Hf3VCN3 (I4mm), -0.5% biaxial strain in the (001) plane; PBE (remark: doubtful); unit-cell parameter a: 4.465 Å; cell parameter along the c axis: 9.018 Å; theoretical density: 11.83 g/cm³; nearest-neighbor distance averaged over all atoms: 2.189 Å; min. V–1NN distance: 2.076 Å; maximum first-shell bond length around vanadium: 2.456 Å